Calculated properties

| Compound | Symmetry | Case | Theory | Result | observed |
|---|---|---|---|---|---|
| CaAuBi | F-43m | - | r2SCAN+rVV10 | mass density 9.14 g/cm^3; formation energy ΔEcp relative to the most competing phases -95 meV/atom; cohesive energy 3.63 eV/atom; total density of states (TDOS) at EF 0.09 per eV per atom | - |
| BaSi4O9 | P-6c2 | - | an optimally tuned hybrid (PBE-based, with a spin-orbit correction) | theoretical difference between the minimum direct gap and the fundamental gap with the optimally tuned hybrid functional 0.21 eV | - |
| ScGa3Nb12O36 | Cm, #8 | - | r2SCANh | heat of formation -2.76 eV/atom | - |
| Ti3Mo3B4 | Amm2, #38 | - | r²SCAN | mass density 6.98 g/cm^3; formation energy ΔEcp relative to the most competing phases 17 meV/atom; cohesive energy 6.28 eV/atom; total density of states (TDOS) at EF 0.35 per eV per atom | - |
| ScPtCu2 | P4/mmm, #123 | - | r²SCAN | bulk modulus 147 GPa | - |
| Ag40TiSi7O32 | Cm | - | r2SCANh | theoretical electronic band gap Eg with SOC included 1.56 eV; mass density 7.41 g/cm^3; formation energy ΔEcp relative to the most competing phases 8 meV/atom | - |
| CoTi7(CO3)16 | P-1 | (100) surface | r²SCAN | ionization potential (IP) 7.64 eV | - |
| Pd8Sn2As | P4/mmm | - | r²SCAN | net magnetic moment μ 0.00 μB/atom | - |
| SrMg8Hg3Zn4S16 | I-4m2, #119 | - | r2SCANh | V/N 23.0 Å³/atom | - |
| NaGaGe2O6 | C2/c | - | HSE06 | net magnetic moment μ 0.00 μB/atom | - |
| La2ZnSb4 | P-4m2, #115 | - | r2SCAN+rVV10 | V/N 28.4 Å³/atom | - |
| tetragonal Mo5Si3 | - | - | GGA-PBEsol | mass density 8.34 g/cm^3; formation energy ΔEcp relative to the most competing phases -18 meV/atom; total density of states (TDOS) at EF 0.53 per eV per atom | density = 8.2 g/cm³ (D8m) |
| ordered Mg0.0625Zn0.9375TiO3 | R3, #146 | - | HSEsol | V/N 10.0 Å³/atom | - |
| Ni3Zn | I4/mmm, #139 | - | r²SCAN | V/N 11.0 Å³/atom | - |
| Mg2CdTeSe2 | Cmc2_1, #36 | - | HSEsol | net magnetic moment μ 0.00 μB/atom | - |
| Ni3CrTe4 | P-43m | - | r²SCAN | V/N 22.7 Å³/atom | - |